{"formula": "amorphous InGaZnO4 with a low mass density of 5.53 g cm⁻³", "case": "O atom (bonded to 1 In and 2 Zn; 3.33 Å from the defect) at interstitial H (charge -1; as H on metal; nearest metals Ga at 1.7 Å, Zn at 1.8 Å, Zn at 2.1 Å, Zn at 3.3 Å and Ga at 3.7 Å)", "xc": "LAK on r2SCAN geometries", "remark": "such values missed their lab check; a learned potential made the glass; usually not the lowest form at this charge; includes a lasting rearrangement of the glass", "¹⁷O NMR quadrupolar coupling parameter C_Q [MHz]": 3.83}
{"formula": "amorphous In2O3 (a-In2O3)", "case": "O atom (bonded to 4 In at 2.12 to 2.47 Å), pristine, quenched model 2", "xc": "HSE06 on r2SCAN geometries", "remark": "such values missed their lab check; a learned potential made the glass", "¹⁷O NMR quadrupolar coupling parameter C_Q [MHz]": 3.16}
{"formula": "amorphous In-Zn oxide (In:Zn = 1:1)", "case": "O atom (bonded to 4 In at 2.11 to 2.27 Å), defect-free, quenched sample 4", "xc": "r2SCAN", "remark": "such values missed their lab check; a learned potential made the glass", "¹⁷O NMR quadrupolar coupling parameter C_Q [MHz]": 1.13, "asymmetry parameter of the nuclear quadrupole interaction": 0.49}
{"formula": "amorphous indium gallium zinc oxide with an atomic ratio of In:Ga:Zn = 2:1:2", "case": "O atom (bonded to 3 In; 3.43 Å from the defect) at an O vacancy (charge 0; the missing O was bonded to 1 In, 1 Ga and 1 Zn; nearest metals Ga at 1.5 Å, Zn at 1.6 Å, In at 2.2 Å, Zn at 3.3 Å and Zn at 3.4 Å)", "xc": "HSE06 on r2SCAN geometries", "remark": "such values missed their lab check; a learned potential made the glass", "¹⁷O NMR quadrupolar coupling parameter C_Q [MHz]": 2.85}
{"formula": "gallium zinc oxide (amorphous, 1 Ga per 2 Zn)", "case": "O atom (bonded to 2 Ga and 2 Zn; 2.80 Å from the defect) at interstitial H (charge +1; as a hydroxyl; nearest metals Zn at 2.3 Å, Ga at 2.4 Å, Ga at 2.8 Å, Zn at 3.0 Å and Zn at 3.1 Å)", "xc": "HSE06 on r2SCAN geometries", "remark": "such values missed their lab check; a learned potential made the glass; includes a lasting rearrangement of the glass", "¹⁷O NMR quadrupolar coupling parameter C_Q [MHz]": -2.74}
{"formula": "indium zinc oxide (amorphous, 2 In per 1 Zn)", "case": "O atom (bonded to 3 In and 1 Zn at 2.07 to 2.24 Å), pristine, quenched model 1", "xc": "r2SCAN", "remark": "such values missed their lab check; a learned potential made the glass", "¹⁷O NMR quadrupolar coupling parameter C_Q [MHz]": -1.42, "asymmetry parameter of the nuclear quadrupole interaction": 0.36}
{"formula": "amorphous indium gallium zinc oxide with an atomic ratio of In:Ga:Zn = 1:1:2", "case": "O atom (bonded to 3 In and 1 Zn; 3.81 Å from the defect) at an O vacancy (charge 0; the missing O was bonded to 1 In, 1 Ga and 1 Zn; nearest metals Ga at 1.4 Å, In at 1.8 Å, Zn at 2.4 Å, Zn at 3.2 Å and Zn at 3.3 Å)", "xc": "r2SCAN", "remark": "such values missed their lab check; a learned potential made the glass", "¹⁷O NMR quadrupolar coupling parameter C_Q [MHz]": 2.73, "asymmetry parameter of the nuclear quadrupole interaction": 0.35}
{"formula": "indium gallium oxide (amorphous, 1 In per 1 Ga)", "case": "O atom (bonded to 3 In; to 3 In and 1 Ga without the defect; 3.04 Å from the defect) at an O vacancy holding one H (charge -1; as H on metal; the missing O was bonded to 4 In; nearest metals In at 2.1 Å, In at 2.3 Å, In at 2.3 Å, In at 2.6 Å and Ga at 3.1 Å)", "xc": "r2SCAN", "remark": "such values missed their lab check; a learned potential made the glass; it may ionize in a larger cell; metals trap two of the electrons, and in HSE06 such forms are almost never as stable as charge +1", "¹⁷O NMR quadrupolar coupling parameter C_Q [MHz]": 3.94, "asymmetry parameter of the nuclear quadrupole interaction": 0.50}